Calculated properties

Within MS0, the V_H⁰ defect in Fr₂H₆Pd (space group No. 225) (vs. pure elements, 36 atoms/cell) (remark: doubtful: it includes the strain energy of another functional's geometry) is found to have an energy of formation of 1.03 eV.